compound & space group & system & functional & remark & result \\
\hline
In₂Pt₅Ba & Pnma & - & r2SCAN & - & volume per atom 21 Å^3/atom \\
InCuBiSe₄ & P-3m1 & - & r²SCAN+rVV10 & - & formation enthalpy -0.4 eV/atom \\
Au₃CuNbAs₃ & C2/m & - & r²SCAN+rVV10 & - & volume per atom 17 Å^3/atom \\
Y2Mg2RuIr4Zn3 & Pm & - & r2SCAN & - & ρ_calc 10.63 g/cm³; energy relative to the most stable decomposition products 31 meV per atom; E_coh 4.78 eV/atom; D(EF) 0.41 per eV per atom \\
Mn₆V₈CaLiK₁₆H₄₈ (100) surface & Fm-3m & - & r²SCAN+rVV10 & - & surface energy γ 0.5 J m-2 \\
Mn2Al5 & P4/mbm & double counting: fixed, bands: r2scan, kelvin: 600 & r²SCAN+DMFT at 600 K with a fixed double counting & - & magnetic-ion contribution to the states at the poorer edge of the DMFT gap (0 if there is no gap or a wide band sets it) 0.00 % \\
silicon monoxide & C2 & - & r2SCAN & - & magnetic moment 0.0 μB/atom \\
AlCo₂LaO₅ & C2/c & - & r²SCAN+U & the magnetic order is undecided & magnetic moment 0.0 μB/atom \\
ordered MnGa₀.₅Al₀.₅As₂O₈ & C2 & - & r²SCANh & the magnetic order is undecided & magnetic moment 0.3 μB/atom \\
Cs₃As₇ (111) surface & F-43m & - & r2SCAN & may be polar & surface energy γ 0.1 J m-2 \\
VTb₃ & Pbcm & - & the learned potential PET-OMat, at its own relaxed structure and not DFT's & - & volume V after geometry optimisation with a machine-learned force field 27.80 Å^3/atom; formation energy from a machine learning potential at its own optimized geometries 0.090 eV/atom; MLIP energy above competing phases (MLIP-relaxed structures) 90 meV per atom \\
Ga₂MgSiP₄ & I-42m & - & r2SCAN & - & bulk modulus B0 83 GPa \\
Ir₃PaB₂ & P2/m & ISPIN = 1 & r2SCAN & - & volume per atom 15 Å^3/atom \\
La₂Ba₃Sb₄ & P-1 & - & r2SCAN & - & ρ_calc 5.68 g/cm³; energy relative to the most stable decomposition products 34 meV per atom; E_coh 4.08 eV/atom \\
Sc4CS3 & Pnnm & - & r2SCAN & - & volume per atom 17 Å^3/atom \\
ScLa₃As₄ & R3m & - & r²SCAN+rVV10 & - & magnetic moment 0.0 μB/atom \\
CrMgN₂ & R-3m & j: 0.64, double counting: following, bands: pbesol, kelvin: 600 & PBEsol+DMFT at 600 K with J = 0.64 eV, paramagnetic & - & DMFT spectral gap in the paramagnetic state 0.0 eV; mass enhancement m*/m from DFT+DMFT 2.37; Sommerfeld coefficient γ per formula unit from DMFT 7.0 mJ/(mol K²); largest long-lived local moment along one axis in paramagnetic DMFT 1.19 μB; largest unscreened (instantaneous) local moment along one axis within DMFT 2.17 μB \\
MgZnBeO3 & Pna21 & - & r2SCAN & - & formation enthalpy -2.5 eV/atom \\
PbGeAs₂ (100) surface & I-42d & - & r²SCAN+rVV10 & perhaps lowered by a distortion & surface energy γ 0.5 J m-2 \\
Sc3ZrO & Cm & - & r2SCAN & - & formation enthalpy -1.3 eV/atom \\
Mo₂InN₃ & R3m & - & r2SCAN & - & ρ_calc 8.08 g/cm³; energy relative to the most stable decomposition products 98 meV per atom; E_coh 5.03 eV/atom; D(EF) 0.22 per eV per atom \\
RuCo₄La & P-6m2 & - & r2SCAN & - & formation enthalpy 0.1 eV/atom \\
VN₂O₇ & Pbca & ISPIN = 1 & r²SCAN+U+rVV10 & - & computed energy band gap 1.4 eV \\
NbInS₂ & P-6m2 & - & r2SCAN & - & magnetic moment 0.0 μB/atom \\
GaIrRh₂Mn₄ (001) surface & I-4m2 & - & r2SCAN & - & surface energy γ 1.9 J m-2 \\
WNi₂O₅ & P-1 & - & r²SCAN+U & - & largest local moment 1.70 μB; Js 0.26 T; energetic preference for ferromagnetism over the lowest-lying alternative ordering -28 meV per magnetic atom \\
NaTaWN4 & Pna21 & - & r2SCAN & - & ρ_calc 6.05 g/cm³; energy relative to the most stable decomposition products 56 meV per atom; E_coh 5.95 eV/atom \\
GaRh₂Li & Fm-3m & - & PBEsol & - & magnetic moment 0.0 μB/atom \\
lithium indium selenide & P-4m2 & - & r2SCAN & - & volume per atom 26 Å^3/atom \\
La6VN & P2/c & - & r2SCAN & - & ρ_calc 5.99 g/cm³; E_coh 4.39 eV/atom; D(EF) 0.88 per eV per atom \\
Fe₁₇O₂₄ & Pm & - & r²SCAN+U & - & computed energy band gap 0.6 eV \\
InTi (101) surface & P4/mmm & - & PBEsol & - & work function Φ 4.4 eV \\